Simulation summary

intermetallic Mg3Ir [P63/mmc] (r²SCAN geometry) was studied in PBEsol + Boltzmann transport with a constant mean free path (remark: the same calculation in r2SCAN missed its lab check), where its ordinary weak-field Hall coefficient at 295 K (negative if electron-like) (field along a) equals 1.03 ×10⁻¹⁰ m³/C, its ordinary weak-field Hall coefficient at 295 K (negative if electron-like) (field along c) equals 0.753 ×10⁻¹⁰ m³/C and its ordinary weak-field Hall coefficient at 295 K (negative if electron-like) (averaged over directions) equals 0.939 ×10⁻¹⁰ m³/C.
Within r2SCAN+rVV10 on rescaled rev-vdW-DF2 geometries, substitutional W at the Al site 4.4 Å below the Al/Ir-terminated IrAl(110) surface (remark: the same calculation in rev-vdW-DF2 missed its lab check on pure metals) is found to have a substitution energy (W taken from solid W, Al returned to solid Al) of 3.61 eV.
The reaction [C6H6N]* + RuCp2 → C5H5* + [C6H6N]Ru(C5H5) (RuCp2 = bis(cyclopentadienyl)ruthenium) at a full inhibitor layer of aniline (bound by aniline → C6H6N* + ½ H2; 4.5 per nm²), less one molecule per cell, on pristine (100) surface of TiN (surface cell area 1.78 nm², p = 10 Pa) was studied in transition-state theory on optB88-vdW//r2SCAN+rVV10 (remark: not checked against measurements; from a constrained structure, not a true saddle; the final products' energy is unknown; with estimated vibrations), where its log10 of the net rate per site in s⁻¹, ignoring competing reactions (150 °C) equals -46.4, its log10 of the net rate per site in s⁻¹, ignoring competing reactions (250 °C) equals -35.1 and its log10 of the net rate per site in s⁻¹, ignoring competing reactions (350 °C) equals -28.3.
Ni on C's site in C [Fd-3m] (in its lowest form at each charge) was studied in hybrid DFT (HSE06) (remark: the spin is unsure; a doubtful electronic state), where its change in formation energy at a hydrostatic volume change of -1.5% (charge 0) equals 359 meV, its change in formation energy at a hydrostatic volume change of +1.5% (charge 0) equals -351 meV, its change in formation energy at -2% biaxial strain in the (001) plane in the most favourable orientation (charge 0) equals 744 meV, its change in formation energy at +2% biaxial strain in the (001) plane in the most favourable orientation (charge 0) equals -1013 meV, its change in formation energy at -1% strain under uniaxial stress along [110] in the most favourable orientation (charge 0) equals 131 meV and its change in formation energy at +1% strain under uniaxial stress along [110] in the most favourable orientation (charge 0) equals -254 meV.